According to PBEsol on HSE06 geometries, Cr on Al's site in wurtzite AlN (P63mc) (charge +2, spin 1/2, about Cs symmetry, nucleus: Al with 4 N at 1.87 to 1.97 Å, 3.12 Å from the atom with the most spin, mean of 2 alike) (remark: the isotropic part lacks core polarization) has a ²⁷Al isotropic hyperfine coupling constant of 11.3 MHz and a ²⁷Al dipolar hyperfine coupling b (A∥ = a_iso + 2b) of 1.64 MHz. At the r2SCAN on HSE06 geometries level, Al on Hf's site next to La on Zr's site in HfZrO4 (Pc) (polar orthorhombic phase, Hf and Zr in alternate (001) planes, charge -1, spin 1/2, about C1 symmetry, nucleus: Al with 5 O at 1.84 to 1.98 Å, part of the defect, 1.87 Å from the atom with the most spin) (remark: this charge is never the stable one; the isotropic part lacks core polarization) shows a ²⁷Al isotropic hyperfine coupling constant of -9.90 MHz and a ²⁷Al dipolar hyperfine coupling b (A∥ = a_iso + 2b) of 0.96 MHz. At the r2SCAN on HSE06 geometries level, a defect pair of the Al vacancy and Hf on the Al site in α-Al2O3 (charge -3, spin 1/2, about C1 symmetry, nucleus: Al with 6 O at 1.83 to 1.99 Å, 2.92 Å from the atom with the most spin) (remark: the isotropic part lacks core polarization) shows a ²⁷Al isotropic hyperfine coupling constant of 20.1 MHz and a ²⁷Al dipolar hyperfine coupling b (A∥ = a_iso + 2b) of 0.48 MHz. At the r2SCAN on HSE06 geometries level, a defect pair of N on the O site and Al on the Ge site in alpha-quartz GeO2 (P3121, #152) (charge +1, spin 1/2, about C1 symmetry, nucleus: Al with 3 O at 1.68 to 1.89 Å and 1 N at 1.94 Å, part of the defect, 1.94 Å from the atom with the most spin) (remark: the isotropic part lacks core polarization) shows a ²⁷Al isotropic hyperfine coupling constant of -21.2 MHz and a ²⁷Al dipolar hyperfine coupling b (A∥ = a_iso + 2b) of 1.59 MHz.